Simulation summary

Formula, Symmetry, System, Functional, Result
CuAg2Mg, Fm-3m, -, rev-vdW-DF2, density of states N(E) averaged over approximately E_F ± 0.2 eV 0.293 states/eV per atom; average v_F 12.49 10⁵ m/s
AgBi3O4Br2, Amm2, "Pb substituting for Bi (site 2 of 3), 1 in 9", HSE06, computed largest gap near E_F 2.021 eV; computed energy of the lowest unoccupied state relative to the highest occupied state 2.021 eV; total spin moment per cell 1 Bohr magnetons; largest local spin magnetic moment μ_spin 0.488 Bohr magnetons
Zn4AuIr2, Cmmm, "substitutional gallium impurity at the zinc site (11-fold site), site fraction 1/16", r2SCAN, lattice parameter a 5.894 Å; unit-cell parameter b 8.563 Å; cell parameter along the c axis 4.263 Å; mean dopant–neighbour distance over the 11 closest atoms 2.779 Å; ΔV/V (per-atom volumes) 0.211 %
CoFeSrSi2, I-4m2, "(100)-oriented surface, t_film = 11.9 Å", PBEsol, density of states N(E) averaged over approximately E_F ± 0.2 eV 0.653 states/eV per atom; spin polarization ratio near the Fermi energy -9.42 %; largest local spin magnetic moment μ_spin 1.781 Bohr magnetons
SnHgCu2Te4, I-42m, "substitutional cadmium impurity at the tin site, site fraction 1/4", PBEsol, computed energy of the lowest unoccupied state relative to the highest occupied state 0.000 eV
ordered Ge2.5Si1.5C, Imm2, "(010)-oriented surface, t_film = 7.3 Å", r2SCAN, specific surface energy 1.02 J/m2
Co7Mn, Fm-3m, -, r2SCAN+rVV10, density of states N(E) averaged over approximately E_F ± 0.4 eV 0.687 states/eV per atom; spin polarization ratio near the Fermi energy -55.21 %; largest local spin magnetic moment μ_spin 3.341 Bohr magnetons
Zn2PtCo, Fm-3m, -, PBEsol, computed band gap E_g 0.00 eV